1. SrLaGaO4 (strontium lanthanum gallate) [I4mm, No. 107]: PBE+D3 electron effective mass 0.70 mₑ
2. CoPdSi4 [R-3m]: PET-OMat-S (machine-learned potential) (remark: doubtful: it relaxed to a cell whose proportions differ from the given one's by over 8%) atomic volume 14.5 Å³ per atom